First-principles data

According to r2SCAN, an interstitial N atom in ordered Ga0.875Al0.125As [#216] (an ordered alloy) has a distance from the N atom to its nearest neighbour, As (charge +1) of 1.78 Å, a distance from the N atom to its nearest neighbour, As (charge 0) of 1.85 Å and a distance from the N atom to its nearest neighbour, Al (charge -1) of 1.83 Å.
According to HSE06, an interstitial N atom in ordered AlSb0.125As0.875 [#216] (an ordered alloy) has a distance from the N atom to its nearest neighbour, As (charge +1) of 1.81 Å, a distance from the N atom to its nearest neighbour, As (charge 0) of 1.81 Å, a distance from the N atom to its nearest neighbour, Al (charge -1) of 1.78 Å and a distance from the N atom to its nearest neighbour, Al (charge -3) of 1.90 Å.